r2SCAN run on Cu2HgSnSe3S [Cm], 119Sn Mössbauer effect finished: isomer shift against CaSnO3 or SnO2 (Sn) = 1.87 mm/s, quadrupole splitting (Sn) = 0.19 mm/s, field gradient Vzz (Sn) = -2.17 ×10²¹ V/m², field gradient's asymmetry (Sn) = 0.47
r2SCAN run on W4Mo5Cr [P4/mmm] finished: reflectance (450 nm) = 58 %, reflectance (550 nm) = 57 %, reflectance (633 nm) = 59 %, reflectance (650 nm) = 59 %
r2SCAN run on Ca2IrAl3 [P63/mmc] finished: permittivity at 633 nm (ε1) = 3.5, permittivity at 633 nm (ε2) = 21
HSE06 run on AcAlV2O8 [P-3m1] finished: computed band gap = 4.82 eV